DFT results

Q: What does LC-ωPBE-D3(BJ)/SMD//B3LYP-D4 give for Si–N bond scission by N(CH3)4⁺/OH⁻ in water for the Si(NH2)2F-NHSiH3 cluster model of silicon nitride (with 3 extra water molecules treated explicitly, 1 mol L⁻¹ preassembled etchant, via an associative pathway) (remark: this method missed its lab check)?
A: The free energy of the pre-reaction complex with respect to the isolated reactants at 25 °C is 25.8 kJ/mol, the Gibbs energy of activation for TS1 measured from the separated reactants (Si-O formation and H transfer, 25 °C) is 46.9 kJ/mol, the ΔG(INT1, adduct) at 25 °C relative to separated reactants is -8.2 kJ/mol, the G_rel of the 2nd TS (H transfer, 25 °C, reference: reactants at infinite separation) is 28.7 kJ/mol, the free energy of intermediate 2 (an adduct) with respect to the isolated reactants at 25 °C is 29.8 kJ/mol and the ΔG(separated reactants → product complex) at 25 °C is -26.8 kJ/mol.

Q: What does LC-ωPBE-D3(BJ)/SMD//B3LYP-D4 give for In–N bond cleavage in In(OH)F(H2O)-NHIn(OH)2(H2O) (a cluster model of InN) by HF together with H3O⁺ in aqueous solution (via initial addition of the incoming ligand to the metal, 1 M etchant as a preformed complex, 3 added explicit waters) (remark: this method missed its lab check; includes the metal's uptake of water; the metal may hold too few waters; forms with a further bridge, which can be much lower, were left out)?
A: The free energy of the pre-reaction complex with respect to the isolated reactants at 25 °C is -95.1 kJ/mol, the Gibbs free energy of the first transition state (In-F bond formation) relative to the separated reactants at 25 °C is -85.6 kJ/mol, the Gibbs energy with respect to the infinitely separated reactants of the intermediate with the bond intact and a new group other than water coordinated to the metal at 25 °C is -116.4 kJ/mol, the ΔG(separated reactants → TS2) for In–N bond cleavage with transfer of hydrogen at 25 °C is -33.5 kJ/mol and the ΔG(separated reactants → product complex) at 25 °C is -121.3 kJ/mol.

Q: What does ωB97M-V/C-PCM//B3LYP-D4 give for the Y-O hydrolysis step in acidic wet etching of Y2O3 (modeled by the Y(OH)F(H2O)-OY(OH)2(H2O) cluster) with aqueous H3O⁺ (hydrolytic pathway, 1 M etchant, 3 added explicit waters) (remark: this method missed its lab check; includes the metal's uptake of water; the metal may hold too few waters; forms with a further bridge, which can be much lower, were left out)?
A: The free energy of the pre-reaction complex with respect to the isolated reactants at 25 °C is -138.8 kJ/mol, the free energy change from the separate reactants to the Y-O bond-breaking transition state at 25 °C is -85.1 kJ/mol and the ΔG(separated reactants → product complex) at 25 °C is -92.7 kJ/mol.

Q: What does PBE0-D3(BJ)/SMD//B3LYP-D4 give for Si-Si oxidation in the Si(SiH3)(OH)F-SiH3 silicon cluster model by H2O2(aq) (explicit solvation by 3 extra waters, 1 molar etchant, oxidation in more than one elementary step) (remark: this method missed its lab check)?
A: The free energy of the pre-reaction complex with respect to the isolated reactants at 25 °C is 16.4 kJ/mol, the ΔG_IM relative to the sum of the isolated reactants (adduct intermediate, T = 25 °C) is 51.8 kJ/mol, the second transition-state free energy at 25 °C for silicon–oxygen bond formation with hydrogen transfer and cleavage of the Si–Si and O–O bonds, referenced to infinitely separated reactants is 75.3 kJ/mol and the ΔG(separated reactants → product complex) at 25 °C is -509.8 kJ/mol.